Simulation summary

Compound  Symmetry  Functional  ΔEf [eV atom⁻¹]
ScTiPd  P-62m  r2SCAN+rVV10  -0.5
lithium metagermanate  Cmc21  MACE-MPA-0 (machine-learned potential)  -2.1